compound & space group & case & method & result \\
\hline
Ba2Ca2Zn2AsPBi2 & Cm & at 4.5 GPa & HSE06 & d_max from Bi to its first coordination shell 2.723 Å; dilatation ΔV/V -8.573 % \\
YNiMn & Pmma, no. 51 & - & PBEsol+SOC & electronic density of states near the Fermi level (within about 0.2 eV) 1.232 states/eV per atom \\
GaAl₂B₂P₅ & R3m, no. 160 & - & PET-MAD-S 1.6 (machine-learned potential) & modulus of rigidity (Hill average) 68.63 GPa; VRH Young's modulus 168.6 GPa; C11 193.4 GPa; C12 52.67 GPa; C13 48.58 GPa; C33 250.8 GPa \\
Cu₂SnSiP₄ & I4̄, no. 82 & - & MS0 & electronic density of states near the Fermi level (within about 0.2 eV) 0.496 states/eV per atom \\